First-principles data

formula  system  theory  remark  net IAO charge on the outer-sphere waters [e]
[Co(C3H4N2)(H2O)5]³⁺ in aqueous solution  octahedral, singlet, ligand bound by 1 ring N, protonated at ring N; ligand, in any protonation state: pyrazole  ωB97M-V/SMD//B3LYP-D4 with 12 explicit outer waters  -  0.93
aqueous [Hg(C2H3N3)(OH)(H2O)2]⁺  seesaw, singlet, ligand bound by 1 ring N, protonated at ring N; ligand, in any protonation state: 1,2,4-triazole  ωB97M-V/SMD//B3LYP-D4 with 12 explicit outer waters  -  0.17
[LaF4(H2O)3]⁻ anion in water  pentagonal bipyramidal, singlet  ωB97M-V/SMD//B3LYP-D4 with 12 explicit outer waters  -  -0.38
[Ga(C3H10N2)(H2O)4]³⁺ in aqueous solution  octahedral, singlet, ligand bound by 2 amine N; ligand, in any protonation state: 1,3-diaminopropane  ωB97M-V/SMD//B3LYP-D4 with 12 explicit outer waters  -  0.70
[VO(O2)2(H2O)]⁻ anion in water  roughly pentagonal pyramidal, singlet, ligand bound by 4 O; ligand, in any protonation state: peroxide  ωB97M-V/SMD//B3LYP-D4 with 12 explicit outer waters  -  -0.15
aqueous [Zr(NH3)(OH)4(H2O)]  octahedral, singlet  ωB97M-V/SMD//B3LYP-D4 with 12 explicit outer waters  -  -0.08
[GeCl3(OH)]⁰(aq)  tetrahedral, singlet  ωB97M-V/SMD//B3LYP-D4 with 12 explicit outer waters  a structure keeps a stray imaginary mode  0.05
[TiF7]³⁻ in aqueous solution  pentagonal bipyramidal, singlet  ωB97M-V/SMD//B3LYP-D4 with 12 explicit outer waters  a species often fell apart among outer waters  -0.69
[Sb(C2O4)(OH)2]⁻ anion in water  seesaw, singlet, ligand bound by 2 carboxyl O; ligand, in any protonation state: oxalate  ωB97M-V/SMD//B3LYP-D4 with 12 explicit outer waters  -  -0.28
aqueous [Ni(NO3)2(H2O)4]  octahedral, triplet, ligand bound by 2 O; ligand, in any protonation state: nitrate  ωB97M-V/SMD//B3LYP-D4 with 12 explicit outer waters  -  0.23
[Cu(C7H4O3)(H2O)4]⁰(aq)  octahedral, doublet, ligand bound by 1 carboxyl O and 1 phenolic O; ligand, in any protonation state: salicylate  ωB97M-V/SMD//B3LYP-D4 with 12 explicit outer waters  -  0.05
[Au(NH3)3(H2O)]³⁺ in aqueous solution  square planar, singlet  ωB97M-V/SMD//B3LYP-D4 with 12 explicit outer waters  -  0.66
[Ru(C2H5O7P2)(OH)(H2O)3]⁻ anion in water  octahedral, doublet, ligand bound by 2 phosphoryl O, protonated at alcohol O and phosphoryl O; ligand, in any protonation state: 1-hydroxyethane-1,1-diphosphonate  ωB97M-V/SMD//B3LYP-D4 with 12 explicit outer waters  -  -0.14
[VO(O2)2(OH)]²⁻(aq)  roughly pentagonal pyramidal, singlet, ligand bound by 4 O; ligand, in any protonation state: peroxide  ωB97M-V/SMD//B3LYP-D4 with 12 explicit outer waters  -  -0.52
[Sb(C4H4O6)(OH)(H2O)2]⁰(aq)  square pyramidal, singlet, ligand bound by 1 alcohol O and 1 carboxyl O, protonated at alcohol O and carboxyl O; ligand, in any protonation state: L-tartrate  ωB97M-V/SMD//B3LYP-D4 with 12 explicit outer waters  -  0.10
Pb(C2H2N3)(H2O)4⁺ (aq)  square pyramidal, singlet, ligand bound by 1 ring N; ligand, in any protonation state: 1,2,4-triazole  ωB97M-V/SMD//B3LYP-D4 with 12 explicit outer waters  -  0.13
CrCl2(H2O)4⁺ (aq)  octahedral, quartet  ωB97M-V/SMD//B3LYP-D4 with 12 explicit outer waters  -  0.59
aqueous [Ni(C3H5O3)(H2O)4]⁺  octahedral, triplet, ligand bound by 1 alcohol OH and 1 carboxyl O, protonated at coordinated alcohol O; ligand, in any protonation state: L-lactate  ωB97M-V/SMD//B3LYP-D4 with 12 explicit outer waters  -  0.32
[Sn(C6H6O7)(OH)2(H2O)2]⁰(aq)  octahedral, singlet, ligand bound by 1 alcohol O and 1 carboxyl O, protonated at carboxyl O ×2; ligand, in any protonation state: citrate  ωB97M-V/SMD//B3LYP-D4 with 12 explicit outer waters  -  0.29
[Ge(C2H4NO2)2(OH)2]⁰(aq)  octahedral, singlet, ligand bound by 2 amine N and 2 carboxyl O; ligand, in any protonation state: glycinate  ωB97M-V/SMD//B3LYP-D4 with 12 explicit outer waters  -  -0.10
aqueous [Cu(C3H4N2)2]⁺  linear, singlet, ligand bound by 2 ring N, protonated at ring N ×2; ligand, in any protonation state: imidazole  ωB97M-V/SMD//B3LYP-D4 with 12 explicit outer waters  -  0.14